{"formula": "BaPbO2", "sg": "R-3m", "xc": "PBE+D3(BJ)", "shear modulus (Hill average) [GPa]": 14.01, "Young's modulus (Hill average) [GPa]": 37.79, "elastic constant C11 [GPa]": 52.06, "elastic constant C12 [GPa]": 20.19, "elastic constant C13 [GPa]": 31.44, "elastic constant C33 [GPa]": 156.1}
{"formula": "Ti2NbN2", "sg": "R3m", "xc": "PET-OMAD-S (machine-learned potential)", "shear modulus (Hill average) [GPa]": 90.53, "Young's modulus (Hill average) [GPa]": 238.7, "elastic constant C11 [GPa]": 381.9, "elastic constant C12 [GPa]": 114.4, "elastic constant C13 [GPa]": 156.6, "elastic constant C33 [GPa]": 351.0}
{"formula": "high quartz (silica)", "xc": "CHGNet 0.3.0 (machine-learned potential)", "shear modulus (Hill average) [GPa]": 33.01, "Young's modulus (Hill average) [GPa]": 91.36, "energy relative to the P3121 structure [meV/atom]": 0.79, "Poisson's ratio (Hill average)": 0.384, "longitudinal speed of sound in a polycrystal [km/s]": 8.606, "transverse speed of sound in a polycrystal [km/s]": 3.735, "observed": "shear modulus = 41.5 GPa (high quartz, high-temperature phase), Young's modulus = 99.1 GPa (beta quartz), Poisson's ratio = 0.194 (beta quartz), longitudinal speed of sound = 6.964 km/s (β-quartz, single crystal, 1000 K, Hill average from single-crystal constants, resonance), transverse speed of sound = 4.015 km/s (β-quartz, single crystal, 1000 K, Hill average from single-crystal constants, resonance)"}
{"formula": "magnesium tin nitride", "sg": "P3m1", "xc": "GGA-PBEsol", "remark": "doubtful", "shear modulus (Hill average) [GPa]": 56.57, "Young's modulus (Hill average) [GPa]": 147.1, "elastic constant C11 [GPa]": 214.7, "elastic constant C12 [GPa]": 95.90, "elastic constant C13 [GPa]": 71.43, "elastic constant C33 [GPa]": 200.3}